Computed values

r²SCAN+U+rVV10 gives K2Mn3I8 in R-3m a formation energy of -1.07 eV per atom.

RPBE predicts that the (010) surface of Sc5SnTe5 in C2/m has an adsorption energy of H by RPBE of 0.43 eV.

RPBE predicts that a (110) slab of Pt<sub>3</sub>In<sub>7</sub> in Im-3m, no. 229 (slab: large) has an adsorption energy of CH3 by RPBE of 0.90 eV.

r²SCAN gives a (112) slab of B27-titanium monoboride a surface energy of 3.31 J/m².

r²SCAN+rVV10 predicts that La<sub>4</sub>As<sub>3</sub>Se in I4/mmm, no. 139 (remark: 100% if the elements aren't told apart) has a share of the equilibrium shape on its main form of face of 67 %.

r²SCAN+rVV10, against HSE06's band edges gives interstitial H in Sn3WO6 in C2/c a defect's deepest level, from the nearer band edge of 0.80 eV, a defect's donor level, below the conduction-band bottom of 0.80 eV and a formation energy of interstitial H⁺ at the valence-band top of -0.33 eV.

r²SCAN predicts that Sr2Ag2ZrS5 in C2/m has a formation energy of -1.56 eV per atom.

r²SCAN+rVV10 gives the (110) surface of PdTe7Se32 in P1 (remark: perhaps lowered by a distortion) a surface energy of 0.21 J/m².